First-principles data

Formula & Space group & Case & Theory & Remark & Result \\
\hline
η-carbide-type Zr$_3$Zn$_3$O & - & - & r²SCAN & - & ρ$_{calc}$ 7.32 g/cc; energy above the lowest-energy combination of other phases 14 meV atom⁻¹; cohesive energy E$_c$ 4.55 eV/atom; DOS at the Fermi level 0.60 per eV per atom \\
In3AsSe3 & R3m & - & r²SCANh & - & V/N 29.0 Å³ per atom \\
(10-10) AgBa$_{3}$N surface & P6$_{3}$/mmc, #194 & - & r²SCAN & - & workfunction 2.58 eV \\
cubic Y$_3$MgN & Pm-3m & - & r²SCAN & - & modulus of rigidity 53 GPa; modulus of elasticity 129 GPa \\
trigonal K$_3$I$_2$Br & P-3m1 & (10-12) surface & r²SCAN+rVV10 & - & valence band maximum below the vacuum level 5.83 eV \\
trigonal ordered Ba$_{0.875}$Sr$_{0.125}$Ru$_2$O$_6$ & P-31m & - & r²SCAN & - & maximum atomic magnetic moment μ$_{max}$ 1.38 μB; magnetic polarization J 0.00 T \\
hexagonal TiNbN$_2$ & P6$_3$/mmc & - & r²SCAN & the magnetic order is undecided & maximum atomic magnetic moment μ$_{max}$ 0.11 μB; magnetic polarization J 0.05 T; magnitude of the spin polarisation of the Fermi-level density of states 2 %; energy gain of the FM state over the most stable alternative spin configuration 0.8 meV per magnetic atom \\
monoclinic TlFeSe$_2$ & C2/m & (001) surface & r²SCAN & - & γ$_{surf}$ 0.10 J/m^2 \\
Mn2TaSe6 & R-3 & - & r²SCAN+rVV10 & - & incompressibility 37 GPa \\
triclinic ordered Sb$_2$Se$_{2.25}$S$_{0.75}$ & P-1 & interstitial Si & r²SCAN+rVV10, against HSE06's band edges & - & defect donor level below the conduction band edge 0.02 eV; depth of the defect's deepest level from the nearer band edge 0.43 eV \\
TiAs & P63/mmc & interstitial P & r²SCAN & - & binding energy of a single interstitial P atom -2.76 eV; relaxation volume Ω$_{rel}$ of an interstitial phosphorus atom 14.4 Å³; change in total cell magnetisation on addition of one phosphorus atom 0.00 μB \\
tetragonal TaMoN & P4/nmm & (001) surface & the study of adsorption in HSE06+D4 (starting from r²SCAN's structures) & - & adsorption energy ΔE_H calculated with HSE06+D4 -0.48 eV \\